At the r2SCAN level, Sn6GeO8 in F-43m, no. 216 shows a theoretical band gap of 1.83 eV.